Calculated properties

We ran r²SCAN on the 237Np Mössbauer spectrum of NpK2Cs3O6 in C2/m and found that its Np isomer shift relative to NpAl2 is -80 mm/s, its quadrupolar coupling constant at the Np nucleus is -8.36 mm/s, its principal EFG component Vzz at the Np site is -4.27 ×10²¹ V/m² and its asymmetry parameter η of the Np EFG tensor is 0.33.
When Sn3PO4F3 in R3 is calculated with r²SCAN, the bulk modulus divided by modulus of rigidity is 1.26, the compressional wave velocity is 2.90 km s⁻¹, the transverse elastic wave velocity vt is 1.80 km s⁻¹, the average speed of sound is 1.99 km s⁻¹, the characteristic Debye temperature Θ is 228 K and the lower limit of lattice thermal conductivity is 0.54 W/mK.